DFT results

Task: estimate the GGA-PBE result for GeHfMg2O6 (#146) (+1.5% isotropic strain within the (0001) plane).
Answer: strain along the (0001) plane normal -0.961 %

Task: estimate the HSE06@PBE result for O4SiSn (#109).
Answer: calculated band gap Eg 4.29 eV

Task: estimate the r²SCAN result for In4SSb2Te8 (#12) (remark: doubtful: it includes the strain energy of another functional's geometry).
Answer: formation energy from the elements -0.33 eV/atom

Q: What does GGA-PBE give for Ni3Sb (#221)?
A: The bulk modulus B0 is 166 GPa.

Task: estimate the GGA-PBEsol result for ZrTiO4 (Cmmm) (+2% biaxial strain in the (001) plane, other dimensions held).
Answer: directional harmonic mean hole mass ⟨1/mh*⟩⁻¹ 2.367 m₀

Q: What does SevenNet-0 (machine-learned potential) give for Ba2SnPbO6 (P4/mmm)?
A: The bulk modulus B0 is 115 GPa.

Q: What does LDA give for MgGeN2 (magnesium germanium nitride) (#160)?
A: The C33 is 322.4 GPa and the C44 is 59.53 GPa.

Q: What does PBE+D3(BJ) give for Al2Bi2Ga2S9 (#55)?
A: The electron effective mass is 0.21 m₀.

Task: estimate the HSE06 result for a 2D sheet of MgMnSSe (remark: not the ground state; doubtful).
Answer: ionisation energy 6.54 eV

Task: estimate the LDA result for a 2D sheet of CoO2 (cobalt dioxide) (in-plane uniaxial ε = +0.8%, ⊥ shortest lattice translation) (remark: doubtful: the smearing may have much effect on the result).
Answer: total magnetic moment per atom 0.31 μ_B/atom

In experiments on unstrained GaInO3 (β-Ga2O3 type, C2/m), the band gap is 3.3 eV (approximate).
Task: estimate the HSE06+D4 result for GaInO3 (#8) (-2.4% isotropic strain within the (010) plane).
Answer: calculated band gap Eg 3.23 eV

Q: What does MEAM (force field) give for CsCl-type CoFe (+2% isotropic strain within the (001) plane)?
A: The E(ε) − E(0) is 4.602 meV atom⁻¹ and the mean biaxial stress (tension positive) is 3.253 GPa.